{"compound": "Nb6HfBaK3Rb3O21", "space_group": "R3", "method": "r2SCAN", "theoretical density [g/cm³]": 5.58, "energy relative to competing phases [meV per atom]": 16, "E_coh [eV atom⁻¹]": 6.05}
{"compound": "TcRu", "space_group": "Pmma", "system": "spin-orbit: if heavy", "method": "r2SCAN", "Allen–Dynes logarithmic average frequency [meV]": 21.9, "intrinsic London penetration depth from r²SCAN, with any correction for spin-orbit coupling [nm]": 33, "r2SCAN superconducting coherence length in the clean limit, including any spin-orbit correction [nm]": 89, "r2SCAN Fermi-surface spread of the superconducting gap Δ_k, including any spin-orbit correction [%]": 51, "λ × mean-squared phonon energy from r2SCAN (SOC correction included, if any) [meV²]": 346}
{"compound": "ScSiTe", "space_group": "P-3m1", "system": "spin-orbit: if heavy", "method": "Ziman's formula (on r²SCAN's electron-phonon coupling, with PBEsol's spin-orbit correction)", "r2SCAN phonon-limited temperature coefficient of resistivity α at 300 K with any correction for spin-orbit coupling [% per K]": 0.380}
{"compound": "CdTe2", "space_group": "Pa-3", "system": "temperature: 600, bands: hse06, doping: 19", "method": "Boltzmann transport with scattering in proportion to the density of states (r²SCAN's bands fitted to HSE06's, with spin-orbit coupling)", "Seebeck coefficient at 600 K and an electron concentration of 10¹⁹ cm⁻³ (scattering rate proportional to the DOS) [uV/K]": -362, "p-type Seebeck coefficient S (10¹⁹ cm⁻³, 600 K, DOS-proportional scattering) [uV/K]": 333}